First-principles data

Task: estimate the r2SCAN+rVV10 result for the reaction H(surface) + 1/2 I2(g) → I(surface) + 1/2 H2(g) on mixed H/I-terminated Si(100)-(2×1), made from the one-H-per-dimer-atom surface by replacing 3.4 H per nm² with I (surface unit cell of 1.18 nm²) (remark: this method missed its lab check on metals).
Answer: mean reaction energy (from zero up to this coverage) -1.01 eV

Task: estimate the r2SCAN with half a core hole result for an O atom (neighbours Ga at 1.85 Å (which has 4 O), Zn at 1.91 Å (4 O), Zn at 1.97 Å (4 O)) in amorphous InGaZnO4 quenched at 270 K/ps (quenched structure 1, no defects, broadening of 1 eV, energy axis shifted so the ZnO peak matches experiment) (remark: such values missed their lab check; a learned potential made the glass).
Answer: onset of the O K-edge absorption (where the cross-section reaches 0.25 Mb) 531.69 eV, centroid of the O K-edge absorption (over 528 to 548 eV) 538.74 eV, peak energy of the O K-edge absorption (1st of 2 peaks) 535.8 eV and peak energy of the O K-edge absorption (2nd of 2 peaks) 540.6 eV

Task: estimate the ωB97X-D3(BJ) result for gaseous Ag(PH3)⁺ (singlet, cation of: (phosphine)silver).
Answer: Ag-P distance 2.397 Å

Q: What does transition-state theory on HSE06-D3(BJ)//r2SCAN+rVV10 give for the reaction Mo(CO)6 → Mo(CO)5* + CO at a full inhibitor layer of acetic acid (bound by AcOH + OH* → C2H3O2* + H2O; 5.4 per nm²) on amorphous Al2O3 with 7.2×10¹⁴ OH/cm² (in-plane cell area 1.11 nm², pressure of the gas 10 Pa) (remark: not checked against measurements; a surface atom is drawn up, over an unknown barrier; an unconfirmed saddle; one patch of a glass that a learned potential made; the reference layer relaxed to a lower form; the slab has a lower form; with estimated vibrations)?
A: The log10 of the rate constant of the reaction from the adsorbed state in s⁻¹ (250 °C) is -14.5.

Q: What does r2SCAN give for an O atom (bonded to 2 In and 2 Ga; 3.68 Å from the defect) at interstitial H (charge +1; as a hydroxyl; nearest metals Ga at 2.4 Å, Ga at 2.5 Å, In at 2.5 Å, In at 2.6 Å and Ga at 3.1 Å) in amorphous oxide of In and Ga in the atomic ratio 1:1 (remark: such values missed their lab check; a learned potential made the glass; the sign means little, as η is near 1)?
A: The quadrupole coupling C_Q of ¹⁷O is 2.45 MHz and the field-gradient asymmetry η is 0.96.

Q: What does rev-vdW-DF2 give for SiHBr adsorbate on Mo3Si(110), Si-terminated (remark: some starts fell apart, so it may be short-lived)?
A: The net Bader charge on the adsorbate is -0.25 e, the work function change on adsorption (one adsorbate per 1.35 nm²) is 0.11 eV and the highest harmonic wavenumber of the adsorbate is 1512 cm-1.

Q: What does optB88-vdW//rev-vdW-DF2 give for the surface reaction CH3CH2CH2CH2_ads → CH3CH2CH2CH_ads + H_ads on NiAl(110), Al/Ni termination (remark: the same calculation in rev-vdW-DF2 missed its lab check)?
A: The activation barrier from the adsorbed reactant is 0.85 eV.

Task: estimate the r2SCAN result for an O atom (bonded to 1 Ga and 2 Zn at 1.80 to 1.93 Å) in amorphous oxide of Ga and Zn in the atomic ratio 1:1 (pristine, quenched model 2) (remark: such values missed their lab check; a learned potential made the glass).
Answer: quadrupole coupling C_Q of ¹⁷O 5.35 MHz and field-gradient asymmetry η 0.46